Ag5Cu4 (space group P31m), Cd substituting for Ag (next to 8 Ag and 4 Cu), 6.67% Cd by optB88-vdW (remark: doubtful) → density of states within about 0.4 eV of the Fermi level 0.315 states/eV per atom
CoMn2V3 (space group P4/mmm) by r2SCAN (remark: doubtful) → density of states within about 0.4 eV of the Fermi level 0.854 states/eV per atom, spin polarisation near the Fermi level 9.97 %, largest spin moment on one atom 2.414 μB
WSTe (space group F-43m) by HSE12s → density of states within about 0.4 eV of the Fermi level 0.580 states/eV per atom
Mo2W3Ge2Si8 (space group C2/m) by r2SCAN+D3(BJ)+SOC → density of states within about 0.4 eV of the Fermi level 0.109 states/eV per atom
GaCu6O8 (space group I4/mmm) by r2SCAN → density of states within about 0.4 eV of the Fermi level 0.430 states/eV per atom
VHf3C4 (space group Pm-3m) by HISS → density of states within about 0.4 eV of the Fermi level 0.218 states/eV per atom
Ti5Se4 (space group I4/m), I substituting for Se, 1 in 12 by AM05 → density of states within about 0.4 eV of the Fermi level 0.763 states/eV per atom
ordered Hf0.5Ti0.5N (space group R3m), neutral B interstitial, 28-atom simulation cell by PBEsol → density of states within about 0.4 eV of the Fermi level 0.400 states/eV per atom
Cu5Ru (space group Pm) by HSE06 → density of states within about 0.4 eV of the Fermi level 0.294 states/eV per atom
InAu2AgSb2 (space group P-4m2), neutral Sb-site vacancy (site 2 of 2), 24-atom simulation cell by HSEsol → density of states within about 0.4 eV of the Fermi level 0.311 states/eV per atom
VNb2ZrN4 (space group Pmm2), W dopant on a Nb site (site 1 of 2), 1 out of 8 by AM05 → density of states within about 0.4 eV of the Fermi level 0.392 states/eV per atom
Ta3Ti2VC6 (space group P-1), Sn substituting for Ta (site 2 of 2), 1 in 6 by HSEsol → density of states within about 0.4 eV of the Fermi level 0.290 states/eV per atom